Computed values

Compound	Symmetry	Case	measured	Theory	Remark	Result
Ti-Ga compound Ti4Ga5	I4/mmm, #139	(110) facet	-	DFT-r2SCAN	-	γ_surf 1.76 J/m2
CaFeSi2O6	C2/c	-	shear modulus 61 GPa (hedenbergite, single crystal, 298 K, isotropic aggregate value)	DFT-r2SCAN	-	shear modulus 57 GPa; Young's modulus of elasticity 147 GPa
Rh-Ir-In compound RhIrIn2	Fm-3m, #225	-	-	DFT-r2SCAN	-	density 13.11 g/cm^3; cohesive energy 4.67 eV per atom; total density of states (TDOS) at EF 0.57 per eV per atom
Sc2WO6 (scandium tungsten oxide)	P42/mnm, #136	-	-	DFT-r2SCAN	-	shear modulus 94 GPa; Young's modulus of elasticity 244 GPa
Li-Ba-Pb compound Li2Ba3Pb5	P4/mbm, #127	-	-	r2SCAN, with independent particles	-	film k at 365 nm 2.12; real part of the film's complex refractive index at 365 nm 1.94
scheelite-type rubidium perrhenate	-	-	-	DFT-r2SCAN	-	ε∞ (r2SCAN) 2.56
Zn2TeSe	P-4m2, #115	-	-	HSEsol	-	εs 9.6
α-praseodymium metaborate	-	-	-	r2SCAN+rVV10	-	shear modulus 61 GPa; Young's modulus of elasticity 160 GPa
Dy2Fe15Co2C (dysprosium iron cobalt carbide)	C2/m, #12	-	-	r2SCAN+DMFT at 600 K with a fixed double counting, paramagnetic, with an assumed rate for phonons	-	dc resistivity ρ at T = 600 K (DMFT) 96 μΩ·cm
La4Ge3	I-43d	-	-	DFT-HSE06	-	ΔEf -0.96 eV per atom
Au2BaSiSe4	I222, #23	-	-	DFT-HSE06	-	maximum phonon frequency ω_max at Γ (HSE06, no NAC) 421 1/cm; HSE06 Raman efficiency of the most intense line between 150 and 450 cm⁻¹ 1433.5 10⁻⁹ per cm and steradian; total Raman scattering efficiency in the 150–450 cm⁻¹ range (HSE06, LO modes excluded) 2576.6 10⁻⁹ per cm and steradian; HSE06 peak area of the strongest Raman mode in the 150–450 cm⁻¹ region, normalized to the area of the entire spectrum 41 %; position of the strongest Raman peak between 150 and 450 cm⁻¹ (HSE06) 193 1/cm
Zn4B6O13	I-43m	-	-	DFT-r2SCAN	-	density 4.27 g/cm^3; energy relative to competing phases -39 meV per atom; cohesive energy 5.78 eV per atom
Ca2HgZnS4	I-42m	-	-	DFT-HSE06	-	calculated lowest direct bandgap 2.67 eV
Bi6ZrO12	R-3	(11-20) surface	-	r2SCAN+rVV10	-	work function Φ 4.83 eV
silver tin diselenide (AgSnSe2)	I41/amd, #141	spin-orbit: if heavy	-	Eliashberg theory (on r2SCAN's linear response, with PBEsol's spin-orbit correction)	-	r2SCAN superconducting transition temperature from isotropic Eliashberg theory including any spin-orbit correction 2.0 K; superconducting transition temperature from anisotropic Eliashberg theory in r2SCAN, including any correction for spin-orbit coupling 2.6 K; dimensionless e-ph coupling constant 0.625; ωln 10.0 meV; linear specific heat coefficient γel (r2SCAN, incl. any SOC correction) 5.47 mJ/(mol K²); r2SCAN London penetration depth λL in the clean limit, including any SOC correction 55 nm
Zr2Ti2C3	C2/m	-	-	anisotropic Eliashberg theory in r2SCAN	-	superconducting transition temperature from anisotropic Eliashberg theory in r2SCAN, including any correction for spin-orbit coupling 0.0 K
Cd5TeS4	I-4m2, #119	-	-	derived from AMSET without the carriers' screening of phonons (r2SCAN's bands fitted to HSE06's, with spin-orbit coupling), and from the phonons' Boltzmann equation (r2SCAN)	-	dimensionless figure of merit at 600 K, optimised over electron concentration, with the phonon thermal conductivity scaled from 300 K 0.105
BaIrGe3 (barium iridium germanide)	I4mm, #107	-	-	anisotropic Eliashberg theory in r2SCAN	-	Tc (anisotropic Eliashberg, r2SCAN) 0.2 K
BaNa2GeTe4	I-42m, #121	-	-	DFT-HSE06	-	volume 33.0 Å^3/atom
Ti4BN2	Cmcm, #63	-	-	r2SCAN+DMFT at 600 K with no U on the anions	-	conductivity spectral weight from 0 to 0.5 eV in DMFT, normalised to its band-theory value 94 %; visible light transmittance of a 10 nm metal film (DMFT) 31 %; flat-surface solar absorptivity calculated by DMFT 45.6 %; α_DMFT(λ = 5000 nm) 25.3 per μm; DMFT reflectance at 5000 nm 84 %; energy gap of the paramagnetic phase in the DMFT optical-response calculation 0.0 eV
BaMnS2	Pnma	-	-	Meep, on r2SCAN with the gap of HSE06	-	WGP extinction ratio at 193 nm 36.1 dB; transmission of the wire grid at 193 nm 27 %
fcc osmium	-	-	-	r2SCAN+DMFT at 600 K with a fixed double counting	with mostly assumed scattering	electronic thermal conductivity κe in the paramagnetic state at 600 K from DMFT 220.4 W/(m K)
Zn2GeSiAs4	I-4, #82	-	-	DFT-HSE06	-	clamped-ion dielectric permittivity ε(∞) 11.08; lowest optical phonon frequency at Γ 77 1/cm; highest optical phonon frequency for q → 0 including the nonanalytic term 401 1/cm
Cu2InGaTe4 (copper indium gallium telluride)	I-4, #82	start: r²SCAN, carriers: electrons	-	G0W0 from r2SCAN, with spin-orbit coupling where it matters, at 300 K	-	m*_DOS (electrons, G0W0) 0.07 m_0